Computed values

- wurtzite beryllium selenide: HSE03 theoretical band gap 4.00 eV [observed: BeSe (adamantine, F-43m): band gap = 4.3 eV (300 K)]
- TiTaSi₄ (010) (Amm2, #38), 7.1 Å film: r2SCAN+SOC theoretical band gap 0.00 eV
- ordered In₀.₅Ga₀.₅Se₀.₅Te₀.₅ (Pm, #6): HSE06 hybrid DFT theoretical band gap 0.70 eV
- Sn2GeSi7C2 (Cm): r2SCAN meta-GGA theoretical band gap 0.00 eV